{"formula": "zinc-blende InAs", "sg": "F-43m", "xc": "PET-OMat-S (machine-learned potential)", "B_0 [GPa]": 49, "experiment": "bulk modulus = 57.2 GPa"}
{"formula": "Ge₃SSeTe(11-20) surface", "sg": "P3m1, #156", "case": "slab thickness = 9.9 Å", "xc": "PBE0@PBE", "valence band maximum below the vacuum level [eV]": 5.20}
{"formula": "Ga₆PAs₅", "sg": "P3m1, #156", "case": "neutral As vacancy (V_As) (site 2 of 5), 36-atom host supercell", "xc": "PBE+D3(BJ)", "remark": "doubtful", "net spin magnetisation per cell [Bohr magnetons]": 0.461, "largest single-site spin moment (m_max) [Bohr magnetons]": 0.042}
{"formula": "PtCu₂(100) surface", "sg": "I4/mmm, #139", "case": "slab thickness = 6.9 Å", "xc": "PET-OMat-S (machine-learned potential)", "E_surf [J m⁻²]": 1.81}